DFT results

At the RPBE//rev-vdW-DF2 level, the reaction CH3OH* → CH3* + OH* on Rh(211) precovered with 1.7 (MeCp) per nm² (1.78 nm² cell) (remark: the layer has a lower arrangement that the search missed; a lower path, on which other bonds change too, may exist; the clean surface's cell may differ in width) shows a change in transition-state energy from the clean surface, with both energies relative to the gas of 0.25 eV.
According to r²SCAN ΔSCF on r²SCAN+rVV10 geometries, a Se atom (bonded to 2 H, and to Hf of the surface) of intact adsorbed H2Se on hydroxylated m-HfO2(-111) slab with 2.3 singly coordinated and 2.3 bridge-bonded OH groups per nm² of surface (coverage 0.76 per nm²) (remark: its lab check passed, but had no case like this; its calibration, in a metal, may not carry over; at best metastable, as a reacted form is lower) has a Se 3d5/2 core ionization energy (relative to the vacuum level of the surface with no adsorbate, calibrated using one experimental peak) of 61.57 eV.
According to r²SCAN+rVV10, the band of the O-H stretch of weakly hydrogen-bonded OH bonded to Ga (one mode per cell) at the reacting site before the step O-H* + MoO2Cl2 → O-MoO2Cl* + HCl on amorphous InGaZnO4 surface carrying 6.9 × 10¹⁴ OH/cm² (1.2 nm² cell) (remark: not checked against measurements; one small patch, and a learned potential made the glass) has an IR intensity per cell with the field normal to the surface of 0.9 km/mol.
According to HSE06, a defect pair of interstitial H and an Al-on-Zr substitution in baddeleyite (ZrO2) (charge +1, spin 1/2, about C1 symmetry, nucleus: Zr with 7 O at 2.02 to 2.33 Å, 2.14 Å from the atom with the most spin) (remark: a lower, rearranged state exists; the isotropic part is numerically unsure by about 3 MHz; the isotropic part lacks core polarization) has an a_iso(⁹¹Zr) of 13.1 MHz.